First-principles data

formula, symmetry, functional, result
Ag2MgCr2O8, "Amm2, orthorhombic", r2SCAN, "number of 4d electrons per silver atom in filled states 9.8; silver 4d band centre (filled states only, valence band top at zero) -1.81 eV; number of 3d electrons per chromium atom in filled states 3.9; chromium 3d band centre (filled states only, valence band top at zero) -4.96 eV; number of 2p electrons per oxygen atom in filled states 4.8; oxygen 2p band centre (filled states only, valence band top at zero) -3.71 eV"
SrMnGaP, "P4/nmm, tetragonal", r2SCAN+rVV10, number of 3d electrons per manganese atom in filled states 5.6; occupied Mn 3d band center relative to the Fermi level -3.67 eV; number of 4s electrons per gallium atom in filled states 1.3; occupied Ga 4s band center relative to the Fermi level -5.78 eV; number of 4p electrons per gallium atom in filled states 2.2; occupied Ga 4p band center relative to the Fermi level -2.47 eV
C4H10Cl4MoO2, "Cc, monoclinic", r2SCAN+rVV10, "number of 4d electrons per molybdenum atom in filled states 4.1; molybdenum 4d band centre (filled states only, valence band top at zero) -3.15 eV; number of 1s electrons per hydrogen atom in filled states 0.6; hydrogen 1s band centre (filled states only, valence band top at zero) -5.73 eV; number of 2p electrons per carbon atom in filled states 2.8; carbon 2p band centre (filled states only, valence band top at zero) -6.16 eV"
CaPd2P2, "P4/mmm, tetragonal", r2SCAN, number of 4d electrons per palladium atom in filled states 9.3; occupied Pd 4d band center relative to the Fermi level -3.62 eV; number of 3p electrons per phosphorus atom in filled states 3.8; occupied P 3p band center relative to the Fermi level -4.76 eV
Ag5CuF8, "Cm, monoclinic", r2SCAN+U, "number of 4d electrons per silver atom in filled states 9.8; silver 4d band centre (filled states only, valence band top at zero) -1.65 eV; number of 3d electrons per copper atom in filled states 9.1; copper 3d band centre (filled states only, valence band top at zero) -3.66 eV; number of 2p electrons per fluorine atom in filled states 5.7; fluorine 2p band centre (filled states only, valence band top at zero) -3.87 eV"
Rb2Tl2PbBr6, "C2/m, monoclinic", r2SCAN+rVV10, "number of 4p electrons per rubidium atom in filled states 6.0; rubidium 4p band centre (filled states only, valence band top at zero) -9.73 eV; number of 6s electrons per thallium atom in filled states 2.0; thallium 6s band centre (filled states only, valence band top at zero) -3.59 eV; number of 6p electrons per thallium atom in filled states 0.8; number of 6s electrons per lead atom in filled states 2.0"
Ba4PdBi8, "Pmm2, orthorhombic", r2SCAN+rVV10, number of 6p electrons per bismuth atom in filled states 3.7; occupied Bi 6p band center relative to the Fermi level -2.25 eV
Cd3(SeO3)2Cl2, C2/m, r2SCAN, "number of 2p electrons per oxygen atom in filled states 5.0; oxygen 2p band centre (filled states only, valence band top at zero) -2.64 eV"